Simulation summary

Crystal	Symmetry	System	Functional	Remark	Result
vanadium disulfide	Cmcm	-	PBEsol+DMFT	-	calculated E_gap 0.0 eV
gallium aluminum nitride GaAl2N3	P31m	neutral point defect V_Al (site 2 of 2), 36-site supercell, all Δμ = 0 relative to the elemental phases	vdW-DF-cx	doubtful: it includes the strain energy of another functional's geometry	energy of formation 9.6 eV